We ran r2SCAN+rVV10 on YInPt2O7 in Imma and found that its calculated E_gap is 2.17 eV.

In experiments on TiC (fcc, Fm-3m), the density is 4.94 g/cm³. When TiC in Cmmm is calculated with r2SCAN meta-GGA, the theoretical density is 4.675 g cm⁻³, the average nearest-neighbor distance ⟨d_NN⟩ is 2.125 Å, the a is 3.121 Å, the length of lattice vector b is 4.722 Å, the c is 2.886 Å and the average nearest-neighbor distance at the 12-coordinate C site is 2.574 Å.

When FePt4Zn in P4/mmm ((001) in-plane biaxial strain of -4.5%, no out-of-plane cell relaxation) is calculated with GGA-PBEsol, the average DOS within approximately ±0.2 eV of the Fermi level is 0.630 states/eV per atom, the degree of spin polarisation around E_F is 1.87 %, the largest single-site spin moment (m_max) is 2.688 μB, the local orbital moment on the most magnetic species is 0.060 μB, the elastic strain energy is 114.1 meV per atom and the average in-plane normal stress (+ tensile, − compressive) is -32.39 GPa.

When MnRhCoSi in F-43m (biaxially strained by -1% in the (001) plane) is calculated with DFT-LDA, the local orbital moment on the most magnetic species is 0.034 μB.

We ran r2SCAN meta-GGA on Ta5Cr4 in I4/mmm (biaxially strained by -2% in the (110) plane) and found that its a is 9.386 Å, its c is 3.032 Å, its theoretical density is 13.85 g cm⁻³, its average nearest-neighbor distance ⟨d_NN⟩ is 2.570 Å, its minimum first-shell distance around Cr is 2.519 Å and its distance from Cr to its farthest first-shell neighbor is 3.223 Å.

We ran r2SCAN meta-GGA on Fe3Ru4Si in I4/mmm and found that its average DOS within approximately ±0.4 eV of the Fermi level is 0.745 states/eV per atom and its largest single-site spin moment (m_max) is 3.174 μB.

We ran GGA-PBEsol on ZrAgZn2 in Fm-3m and found that its cell volume per atom is 16.2 Å³ per atom.

When MnRu2In3 in P4/mmm (on the lattice of MnCo2In3) is calculated with DFT-LDA, the average DOS within approximately ±0.2 eV of the Fermi level is 0.735 states/eV per atom, the degree of spin polarisation around E_F is -16.66 %, the largest single-site spin moment (m_max) is 2.364 μB, the magnetocrystalline anisotropy energy (positive for an easy axis) is 0.010 meV per atom, the MCA energy density (+ easy axis, − easy plane) is 0.107 MJ/m³ and the local orbital moment on the most magnetic species is 0.037 μB.

We ran WC on Ca2RuPtO6 in C2/m and found that its average DOS within approximately ±0.2 eV of the Fermi level is 0.336 states/eV per atom, its degree of spin polarisation around E_F is -24.73 % and its largest single-site spin moment (m_max) is 1.325 μB.

When ScAg5As in P4/mmm (-1% biaxial strain in the (001) plane) is calculated with SevenNet-l3i5 (machine-learned potential), the cell volume per atom is 19.8 Å³ per atom.

Experimentally, Fe3Pt (Pm-3m) has a saturation moment per atom of 2.24 μB (Cu3Au type, 0 K, ordered state). We ran v2-sregTM on L12 Fe3Pt in Pm-3m and found that its net spin moment is 2.19 Bohr magnetons per atom.

We ran r2SCAN meta-GGA on Cu3In2Sn in Amm2 and found that its heat of formation is 0.16 eV per atom.